r2SCAN+rVV10 run on a free-standing (011) film of 8 cation layers cut from polar orthorhombic (Pca21) Hf0.5Zr0.5O2, polar axis c, Hf and Zr in alternate planes, 1×2 cell, with 3 × (OH⁻ added on the positive face and H⁺ added on the negative face) per 75 Å² cell (remark: not checked against measurements; it may have no barrier to the lower form; only metastable) finished: polar displacement at the film center normalized to the bulk value (along the bulk polar direction) = 160 %, magnitude of the in-plane relative cation–anion displacement in the middle of the slab = 0.331 Å, mid-film polar displacement δ_z (cations relative to anions, z toward the positive face) = 0.321 Å